DFT results

- CuO (copper monoxide), (101)-oriented film, ~10 Å thick: PBEsol work function φ 5.1 eV
- ordered AlAs0.5P0.5 in P-4m2: MACE-MPA-0 (machine-learned potential) energy of mixing ΔE_mix (reference states: AlAs and AlP, both in space group F-43m) 6.770 meV/atom
- GeSiP2 in Cm: PBE+D3(BJ) average volume per atom 19 Å³/atom
- GeSiO4 in C2221, Bi substituting for Ge, 1 in 4: PBEsol a 7.081 Å, unit-cell edge length b 7.247 Å, lattice constant c 7.356 Å, avg. dopant–NN distance (4 neighbors) 2.107 Å, change in cell volume per atom 7.516 %
- SnO in Pmn21, sheet, 4 layers: PBE+D3(BJ) average nearest-neighbor distance 2.153 Å, thickness between the outermost atoms 19.96 Å, mean interlayer spacing ⟨d⟩ 5.758 Å
- NbSi3C4 in P3m1: LDA N(E) within ~0.4 eV of E_F 0.316 states/eV per atom
- Ru2AlGe in P4/mmm: PBE (remark: doubtful) N(E) within ~0.4 eV of E_F 0.455 states/eV per atom
- SiC (carborundum) in P-6m2, (11-20) surface plane, 10.8 Å slab: vdW-DF ionization potential (IP) 5.1 eV; vs measured: SiC (cubic, F-43m): ionisation energy = 7 eV (photoemission threshold)
- MoN (molybdenum mononitride) in P63/mmc, (10-10) surface plane, 4.9 Å slab: PBEsol N(E) within ~0.2 eV of E_F 0.538 states/eV per atom
- Ta3WN4 in P-6m2, neutral Ta-on-W antisite, 32-atom cell, from the pure elements: PBEsol energy of formation -2.6 eV
- rock-salt ScN in Fm-3m: LAK polycrystalline longitudinal sound velocity 10.30 km/s, v_t (polycrystal) 6.372 km/s, elastic Debye temperature θ_D 921.8 K; vs measured: Debye temperature = 721 K
- Sb4Se3Te3 in P1: r2SCAN+D4 theoretical widest band gap in the vicinity of the Fermi level 0.209 eV, theoretical energy separation between the highest filled and lowest empty states 0.209 eV; vs measured: Sb2Se1.5Te1.5 (alloy): optical gap = 0.09 eV (optical properties)
- Al2NP in P3m1, (11-20) surface plane, 5.2 Å slab: PBE specific surface energy 0.7 J/m2
- NaO3Br in P213: PBE theoretical bandgap 4.5 eV; vs measured: optical gap = 4.85 eV (single crystal, fundamental absorption, indirect transitions, optical absorption)
- HfSnO4 in Cmmm, (100) surface, 10.1 Å film: HSE06@PBE ionization potential (IP) 8.4 eV
- L11 PtPd in R-3m, (11-20) surface, 5.5 Å film: PBEsol work function φ 5.3 eV
- Au3Na in Fm-3m: r2SCAN average volume per atom 18 Å³/atom
- CaMg2P2O8 in R3m: PBEsol E_form -2.7 eV atom⁻¹
- WSeTe, free-standing 2D crystal: HSE06 theoretical widest band gap in the vicinity of the Fermi level 1.873 eV, theoretical energy separation between the highest filled and lowest empty states 1.873 eV
- ordered Li2MgSi0.5Sn0.5 in Cmm2, neutral missing Si atom (VSi), calculated in a cell of 32 atoms: PBEsol average outward breathing displacement of the defect's nearest neighbours 0.030 Å, maximum host-atom displacement 0.204 Å
- bcc gold, (1 1 1) surface plane, 8.4 Å slab: PBEsol specific surface energy 1.2 J/m2; vs measured: Au (fcc, Fm-3m): mean surface energy = 1.4 J/m²
- SnPb5O6 in Pm: rVV10 theoretical direct band gap 1.598 eV
- HfSiO4 (hafnium(IV) silicate) in I41/amd, In-on-Hf substitution (InHf), 1 in every 6 substituted: SevenNet-l3i5+D3(BJ) (machine-learned potential) energy of substitution 8.3 eV
- In2GaAs3 in Cm: r2SCAN+rVV10 theoretical energy separation between the highest filled and lowest empty states 0.000 eV